DFT results

formula	case	method	mean d(O-Ru) of the bonds to the surface [Å]	mean Bader (QTAIM) charge of a molecule's largest adsorbed fragment [e]	μ_cell(inhibited) − μ_cell(uninhibited), positive for the positive end outward [e Å]
bare ruthenium(0001)	full inhibitor layer of HCOOH (bound by HCOOH → CHO2* + ½ H2), 1.57 nm² cell, 7.6 molecules per nm²	r²SCAN+rVV10	2.08	-0.57	1.25